Computed values

[TASK on r2SCAN geometries] Sc-substituted InP (F-43m, In-site dopant fraction 6.25%, dopant concentration 1.2×10²¹ cm⁻³), periodically repeated neutral impurity, at the pure host's r2SCAN+rVV10 lattice constants, SOC not included (remark: not checked against measurements): Ē_d − E_V of the lowest Sc d level in the CB = 2.84 eV, lower band edge of the lowest Sc d resonance in the conduction band, referenced to the valence band maximum = 2.43 eV, lowest CB-resonant Sc d band top above the valence-band top = 3.87 eV, lowest CB Sc d level occupation = 0.0 %, localisation on the Sc atom of the lowest Sc d band in the conduction band = 52 %